Calculated properties

Compound & Space group & Case & Method & Result \\
\hline
Pd$_5$Te$_7$ & C2/m & - & PBEsol+DMFT at 600 K with a fixed double counting, paramagnetic & DMFT-calculated electronic gap of the paramagnet 0.0 eV; mass renormalisation factor within DMFT 1.03; γ per formula unit (DMFT) 14.9 mJ/(mol K²); largest DMFT instantaneous local moment m$_{inst}$ along the spin quantisation axis 0.80 μB; max. long-lived local moment m$_z$ (DMFT, PM phase) 0.03 μB \\
CTaTi$_3$ & C2/m & - & r2SCAN+DMFT at 600 K with a fixed double counting, paramagnetic & DMFT-calculated electronic gap of the paramagnet 0.0 eV; mass renormalisation factor within DMFT 1.13; γ per formula unit (DMFT) 14.5 mJ/(mol K²); instantaneous local moment from dynamical mean-field theory 1.58 μB; long-time local moment from DMFT 0.15 μB \\
AlNi$_4$Si$_3$ & R3 & - & r2SCAN+DMFT at 600 K with a fixed double counting, paramagnetic & DMFT-calculated electronic gap of the paramagnet 0.0 eV; mass renormalisation factor within DMFT 1.11; max. long-lived local moment m$_z$ (DMFT, PM phase) 0.00 μB \\
Hf3FeCo2N & Fd-3m & j: 1.05, double counting: fixed, kelvin: 600 & r2SCAN+DMFT at 600 K with J = 1.05 eV and a fixed double counting, paramagnetic & DMFT-calculated electronic gap of the paramagnet 0.0 eV; largest DMFT instantaneous local moment m$_{inst}$ along the spin quantisation axis 2.34 μB \\
CoCuMg & Imma & double counting: fixed, bands: pbesol, kelvin: 600 & PBEsol+DMFT at 600 K with a fixed double counting, paramagnetic & DMFT-calculated electronic gap of the paramagnet 0.0 eV; mass renormalisation factor within DMFT 1.98; γ per formula unit (DMFT) 22.2 mJ/(mol K²); max. long-lived local moment m$_z$ (DMFT, PM phase) 0.68 μB; largest DMFT instantaneous local moment m$_{inst}$ along the spin quantisation axis 1.47 μB \\
BCo$_7$Pt$_2$ & Cmcm & double counting: fixed, bands: pbesol, kelvin: 600 & PBEsol+DMFT at 600 K with a fixed double counting, paramagnetic & DMFT-calculated electronic gap of the paramagnet 0.0 eV; mass renormalisation factor within DMFT 2.79; γ per formula unit (DMFT) 220.7 mJ/(mol K²); max. long-lived local moment m$_z$ (DMFT, PM phase) 1.11 μB; largest DMFT instantaneous local moment m$_{inst}$ along the spin quantisation axis 1.72 μB \\
Pd3Au8 & C2/m & - & r2SCAN+DMFT at 600 K with a fixed double counting, paramagnetic & DMFT-calculated electronic gap of the paramagnet 0.0 eV; mass renormalisation factor within DMFT 1.00; γ per formula unit (DMFT) 6.1 mJ/(mol K²); largest DMFT instantaneous local moment m$_{inst}$ along the spin quantisation axis 0.57 μB; max. long-lived local moment m$_z$ (DMFT, PM phase) 0.00 μB \\
Cu$_3$Fe$_3$Ni$_2$ & P4/mmm & - & PBEsol+DMFT at 600 K with a fixed double counting, paramagnetic & DMFT-calculated electronic gap of the paramagnet 0.0 eV; largest DMFT instantaneous local moment m$_{inst}$ along the spin quantisation axis 2.57 μB; max. long-lived local moment m$_z$ (DMFT, PM phase) 2.20 μB \\
GaV2O6 & P21/c & double counting: following, bands: r2scan, kelvin: 600 & r2SCAN+DMFT at 600 K, paramagnetic & DMFT-calculated electronic gap of the paramagnet 0.0 eV; max. long-lived local moment m$_z$ (DMFT, PM phase) 0.41 μB; largest DMFT instantaneous local moment m$_{inst}$ along the spin quantisation axis 1.48 μB \\
Si$_4$Ti$_3$ & Cmcm & - & r2SCAN+DMFT at 600 K with a fixed double counting, paramagnetic & DMFT-calculated electronic gap of the paramagnet 0.0 eV; mass renormalisation factor within DMFT 1.15; γ per formula unit (DMFT) 8.4 mJ/(mol K²); largest DMFT instantaneous local moment m$_{inst}$ along the spin quantisation axis 1.64 μB; max. long-lived local moment m$_z$ (DMFT, PM phase) 0.11 μB \\
Fe$_3$ScVY & P6$_3$mc & double counting: fixed, bands: pbesol, kelvin: 600 & PBEsol+DMFT at 600 K with a fixed double counting, paramagnetic & DMFT-calculated electronic gap of the paramagnet 0.0 eV; mass renormalisation factor within DMFT 2.13; γ per formula unit (DMFT) 69.5 mJ/(mol K²); max. long-lived local moment m$_z$ (DMFT, PM phase) 0.96 μB; largest DMFT instantaneous local moment m$_{inst}$ along the spin quantisation axis 2.07 μB \\
Fe2N & Pbcn & double counting: following, bands: pbesol, kelvin: 600 & PBEsol+DMFT at 600 K, paramagnetic & DMFT-calculated electronic gap of the paramagnet 0.0 eV; mass renormalisation factor within DMFT 2.30; γ per formula unit (DMFT) 28.8 mJ/(mol K²); max. long-lived local moment m$_z$ (DMFT, PM phase) 0.94 μB; largest DMFT instantaneous local moment m$_{inst}$ along the spin quantisation axis 2.04 μB \\
CoRuSi$_2$ & P2$_1$ & double counting: fixed, bands: pbesol, kelvin: 600 & PBEsol+DMFT at 600 K with a fixed double counting, paramagnetic & DMFT-calculated electronic gap of the paramagnet 0.0 eV; mass renormalisation factor within DMFT 1.47; γ per formula unit (DMFT) 10.1 mJ/(mol K²); max. long-lived local moment m$_z$ (DMFT, PM phase) 0.35 μB; largest DMFT instantaneous local moment m$_{inst}$ along the spin quantisation axis 1.40 μB \\
CCr$_2$V & Cmcm & - & r2SCAN+DMFT at 600 K with a fixed double counting, paramagnetic & DMFT-calculated electronic gap of the paramagnet 0.0 eV; mass renormalisation factor within DMFT 1.23; γ per formula unit (DMFT) 8.2 mJ/(mol K²); largest DMFT instantaneous local moment m$_{inst}$ along the spin quantisation axis 1.86 μB; max. long-lived local moment m$_z$ (DMFT, PM phase) 0.12 μB \\
FeTe & P63/mmc & double counting: following, bands: pbesol, kelvin: 600 & PBEsol+DMFT at 600 K, paramagnetic & DMFT-calculated electronic gap of the paramagnet 0.0 eV; max. long-lived local moment m$_z$ (DMFT, PM phase) 3.62 μB; largest DMFT instantaneous local moment m$_{inst}$ along the spin quantisation axis 3.68 μB \\
Mn$_3$NRu & P$\bar{4}$m2 & double counting: fixed, bands: r2scan, kelvin: 600 & r2SCAN+DMFT at 600 K with a fixed double counting, paramagnetic & DMFT-calculated electronic gap of the paramagnet 0.0 eV; max. long-lived local moment m$_z$ (DMFT, PM phase) 0.80 μB; largest DMFT instantaneous local moment m$_{inst}$ along the spin quantisation axis 2.20 μB \\